r²SCAN run on a-InGaZnO (In:Ga:Zn = 2:2:1), Zn atom (bonded to 5 O; 2.50 Å from the defect) at interstitial H (charge +1; as a hydroxyl; nearest metals Ga at 2.3 Å, Ga at 2.3 Å, Zn at 2.4 Å, Zn at 2.5 Å and In at 2.6 Å) (remark: not checked against measurements; a learned potential made the glass; includes a lasting rearrangement of the glass; without the cell's charged background, about 0.2 eV higher per unit of positive charge; with the core hole its sign may differ) finished: initial-state Zn 1s binding-energy shift (relative to its element's mean in the defect-free film) = -0.08 eV, initial-state Zn 1s binding-energy shift (relative to the same atom without the defect) = -0.09 eV
r²SCAN run on a-InGaZnO (In:Ga:Zn = 10:1:1), O atom (of a hydroxyl; neighbours Zn at 2.08 Å (which has 4 O), In at 2.18 Å (5 O), In at 2.35 Å (6 O); H at 0.985 Å; 0.99 Å from the defect) at interstitial H (charge +1; as a hydroxyl; nearest metals In at 2.5 Å, In at 2.7 Å, Zn at 2.7 Å, In at 2.9 Å and In at 3.1 Å) (remark: not checked against measurements; a learned potential made the glass; without the cell's charged background, about 0.2 eV higher per unit of positive charge; with the core hole its sign may differ) finished: initial-state O 1s binding-energy shift (relative to its element's mean in the defect-free film) = 1.07 eV, initial-state O 1s binding-energy shift (relative to the same atom without the defect) = 1.57 eV
r2SCAN+rVV10//rev-vdW-DF2 run on H2O on (131)-oriented C54 TiSi2 with a mixed Si/Ti terminating layer (crystal axes chosen so that a < b < c) (remark: the same calculation in rev-vdW-DF2 missed its lab check on binding energies) finished: harmonic free energy of adsorption at 10 Pa (200 °C) = -0.16 eV, harmonic free energy of adsorption at 10 Pa (300 °C) = 0.05 eV, harmonic free energy of adsorption at 10 Pa (400 °C) = 0.26 eV
r2SCAN+SOC run on strontium gold silicide SrAu2Si2 (I4/mmm, No. 139), r2SCAN structure finished: ballistic conductance per area (across the (001) plane) = 0.543 ×10¹⁵ S/m², ballistic conductance per area (across the (100) plane) = 0.504 ×10¹⁵ S/m², ballistic conductance per area (across the (110) plane) = 0.486 ×10¹⁵ S/m², ballistic conductance per area (across the (101) plane) = 0.508 ×10¹⁵ S/m², ballistic conductance per area (across the (111) plane) = 0.490 ×10¹⁵ S/m²
LAK ΔSCF on r2SCAN geometries run on amorphous oxide of In and Ga in the atomic ratio 2:1, In atom (with a share of the trapped electrons; neighbours O at 2.14, 2.19, 2.31 and 2.36 Å; nearest metal In at 2.84 Å; 1.7 Å from the defect) at an O vacancy (charge 0; the missing O was bonded to 2 In and 1 Ga; nearest metals In at 1.7 Å, In at 1.7 Å, Ga at 2.6 Å, Ga at 3.1 Å and Ga at 3.3 Å) (remark: not checked against measurements; a learned potential made the glass; it may ionize in a larger cell) finished: core-level In 3d binding-energy shift (relative to its element's mean in the defect-free film) = -0.80 eV
B2GP-PLYP-D3(BJ)//ωB97X-D3(BJ) run on gaseous Ir(NH2)2, name: diamidoiridium (remark: not checked against measurements; a ground state's spin is unsure) finished: adiabatic ionization energy = 7.98 eV
rev-vdW-DF2//r2SCAN+rVV10 run on bare Ru(0001), reaction [C4H6O]H* + RuO4 → [C4H6O]ORuO2(OH)* at a full inhibitor layer of butanal (bound by butanal → C4H7O* + ½ H2; 3.8 per nm²), 1.57 nm² cell (remark: not checked against measurements) finished: reaction energy (from the separated reactants to the adsorbed products) = -1.94 eV
r²SCAN run on borosilicate glass (4 B : 15 Si) with a single Ru interstitial, charge -1, mean over cells' lowest sites (remark: this method missed its lab check; the glass is a bond-switching model) finished: distance from Ru to its nearest atom = 1.98 Å
HSE06 ΔSCF on r2SCAN geometries run on underdense amorphous InGaZnO4 of density 5.24 g/cm³, O atom (of a hydroxyl; neighbours Ga at 1.88 Å (which has 4 O), Zn at 1.93 Å (4 O); H at 1.005 Å; 1.0 Å from the defect) at interstitial H (charge +1; as a hydroxyl; nearest metals Ga at 2.5 Å, Zn at 2.5 Å, Zn at 2.9 Å, In at 3.1 Å and In at 3.4 Å) (remark: a learned potential made the glass; without the cell's charged background, about 0.2 eV higher per unit of positive charge) finished: core-level O 1s binding-energy shift (relative to its element's mean in the defect-free film) = 1.32 eV
PBEsol run on h-BN-like GaN with 16.7% Y substitution on the cation sublattice, layers constrained to be planar, clamped to the wurtzite phase's (0001) plane at +3% biaxial strain, one quasi-random Ga40Y8N48 cell (remark: the same calculation in HSE06 missed its lab check) finished: calculated band gap (counting any defect levels) = 1.25 eV
r2SCAN+rVV10 run on adsorbed niobium cluster of 5 atoms on single-layer MoS2 (remark: this method missed its lab check; reactions weren't searched for, so a lower one may exist) finished: energy of a form that breaks surface bonds, relative to the lowest intact form = -3.97 eV
ωB97X-D3(BJ) run on gaseous Zr(SMe)4⁻, doublet, anion of: tetrakis(methanethiolato)zirconium finished: Hirshfeld charge on the Zr atom = 0.29 e, least positive Hirshfeld charge on one methanethiolato ligand = -0.36 e, most positive Hirshfeld charge on one methanethiolato ligand = -0.28 e, Hirshfeld spin population on the Zr atom = 0.72, lowest Hirshfeld spin population on one methanethiolato ligand = 0.04, highest Hirshfeld spin population on one methanethiolato ligand = 0.10
ωB97M-V//ωB97X-D3(BJ) run on gas-phase dissociation GeCl3(SMe)⁺ → GeCl3 + SMe⁺ (remark: not checked against measurements) finished: dissociation energy at 0 K = 2.83 eV
optB88-vdW//rev-vdW-DF2 run on H atom transfer from adsorbed CH3C(CH)C(CH2)CH2 to the Al-terminated RuAl(100) surface, leaving CH3C(C)C(CH2)CH2* (remark: the same calculation in rev-vdW-DF2 missed its lab check) finished: activation barrier from the adsorbed reactant = 1.58 eV
LC-ωPBE-D3(BJ)/SMD//B3LYP-D4 run on aqueous oxidation of the Ge-Ge bond of GeH(SiH3)2-GeH3 (a cluster model of SiGe) by HO2⁻, 3 further explicit waters, etchant at 1 mol/L, multistep oxidation (remark: this method missed its lab check) finished: Gibbs energy of the reactant complex relative to the separated reactants (25 °C) = 20.3 kJ/mol, Gibbs energy of the first transition state relative to the separated reactants (Ge-O forms and Ge-Ge breaks, 25 °C) = 106.6 kJ/mol, Gibbs energy of the intermediate relative to the separated reactants (with the bond broken and nothing in its place, 25 °C) = 88.9 kJ/mol, Gibbs energy of the second transition state relative to the separated reactants (Ge-O forms and O-O breaks, 25 °C) = 152.9 kJ/mol, Gibbs energy of the product complex relative to the separated reactants (25 °C) = -308.4 kJ/mol
ωB97M-V//ωB97X-D3(BJ) run on gaseous Zr(OMe)4(OH2), name: aquatetramethoxozirconium (remark: the ion is at best metastable) finished: Zr 4d share of the extra electron's orbital in the fragmented anion = 62 %, Zr 5s share of the extra electron's orbital in the fragmented anion = 30 %, O 2p share of the extra electron's orbital in the fragmented anion = 5 %, root-mean-square radius of the extra electron's orbital in the fragmented anion = 1.9 Å
r2SCAN-D4//ωB97X-D3(BJ) run on e + BH2(CF3) → H + BH(CF3)+ + 2e (dissociative ionization, gas phase) (remark: not checked against measurements) finished: thermochemical threshold energy at 0 K = 13.38 eV
HSE06 on r2SCAN geometries run on amorphous oxide of In and Zn in the atomic ratio 1:5, O atom (bonded to 4 Zn at 1.95 to 2.04 Å) (the lower in coupling of 2 such), defect-free, quenched sample 1 (remark: such values missed their lab check; a learned potential made the glass) finished: quadrupole coupling C_Q of ¹⁷O = -2.20 MHz
optB88-vdW//rev-vdW-DF2 run on HCHO* on Si-terminated Mo5Si3(110) (remark: the same calculation in rev-vdW-DF2 missed its lab check on binding energies) finished: harmonic free energy of adsorption at 10 Pa (200 °C) = -0.54 eV, harmonic free energy of adsorption at 10 Pa (300 °C) = -0.27 eV, harmonic free energy of adsorption at 10 Pa (400 °C) = 0.00 eV
RPBE on r2SCAN+rVV10 geometries run on one zirconium atom on an unsupported, defect-free monolayer of GaS (remark: the same calculation in r2SCAN+rVV10 missed its lab check; the atom pulls one of the sheet's from its place; a lower state that displaces an atom of the sheet isn't counted) finished: binding energy (at its deepest site, against the free atom, positive if bound) = 2.95 eV
r2SCAN+rVV10 run on MeCpH adsorbed on α-cristobalite SiO2(101) with 4.9 single silanols per nm², coverage 0.61 per nm², intact finished: deformation energy of the surface = 0.12 eV, deformation energy of the adsorbate = 0.01 eV, interaction energy of the deformed adsorbate and surface = -0.79 eV, nonlocal dispersion term of the adsorption energy = -0.28 eV
transition-state theory on r2SCAN+rVV10 run on TiN (100), bare, reaction [C2H3O2]* + RuCp2 → C5H5* + [C2H3O2]Ru(C5H5)* (RuCp2 = bis(cyclopentadienyl)ruthenium) at a full inhibitor layer of acetic acid (bound by AcOH → C2H3O2* + ½ H2; 5.6 per nm²), 1.78 nm² cell, gas at 10 Pa (remark: not checked against measurements; from a constrained structure, not a true saddle; the final products' energy is unknown; with estimated vibrations) finished: log10 of the net rate per site in s⁻¹, ignoring competing reactions (150 °C) = -41.1, log10 of the net rate per site in s⁻¹, ignoring competing reactions (250 °C) = -33.2, log10 of the net rate per site in s⁻¹, ignoring competing reactions (350 °C) = -27.7
r2SCAN ΔSCF run on β-gallia, (S(O) + H(i)) complex, charge +1, on the O site with 3 Ga at 1.84 to 1.94 Å, atom: O with 1 H at 0.98 Å and 3 Ga at 1.96 to 2.17 Å, 1.0 Å from the defect (remark: such values missed their lab check) finished: core-level O 1s binding-energy shift (relative to the same site in the perfect crystal) = 2.42 eV, core-level O 1s binding-energy shift (relative to the mean over O's sites in the perfect crystal) = 2.20 eV, initial-state part of the O 1s shift (relative to the same site in the perfect crystal) = 2.12 eV, final-state (screening) part of the O 1s shift (relative to the same site in the perfect crystal) = 0.30 eV
r2SCAN+rVV10 run on bare W(110), (tert-butylimido)tris(dimethylamido)tantalum adsorbed on a full inhibitor layer of butanethiol (bound by BuSH → C4H9* + S* + ½ H2; 2.7 per nm²), less one molecule per cell,, 1.48 nm² cell (remark: the inhibitors move aside, over an unknown barrier) finished: shortest distance from the molecule's Ta to the surface's W = 3.28 Å, shortest distance from the molecule's N to the surface's W = 2.24 Å, height of the precursor's Ta above the undisturbed layer's top heavy atom = -1.6 Å, net Bader charge of the adsorbed molecule = -0.25 e